DFT results

Crystal; System; Method; Remark; Highest value over 8 quenched samples of the change in the mean O 1s less Zn 2p binding-energy difference relative to crystalline ZnO [eV]; run-to-run scatter (1σ, 8 melt-quench runs) of the change in average ΔE_B(O 1s − Zn 2p) [eV]
amorphous In-Zn mixed oxide with a molar In-to-Zn ratio of 2:1; defect-free; HSE06 ΔSCF on r2SCAN geometries; "such values missed their lab check; a learned potential made the glass"; -0.36; 0.07